| Formula | Symmetry | Theory | Result |
|---|---|---|---|
| CrB6H16 | P-1 | r²SCAN+rVV10 | calculated least direct gap 1.41 eV |
| FeCu2Zn | P4mm | DFT (r2SCAN) | permittivity at 633 nm (ε1) -7.5; permittivity at 633 nm (ε2) 11 |
| Rb6ZnFeO5 | Cm | r²SCAN+U shifted to the HSE06 gap | refractive index at 589 nm (at 26° from a) 1.83; refractive index at 589 nm (along b) 1.86; refractive index at 589 nm (at 30° from c) 1.89 |
| HfTaCAs | P-6m2 | DFT (r2SCAN) | band centre from the Fermi level (filled shells, As 4s) -11.75 eV; electrons per atom (filled shells, As 4p) 3.7; band centre from the Fermi level (filled shells, As 4p) -3.76 eV |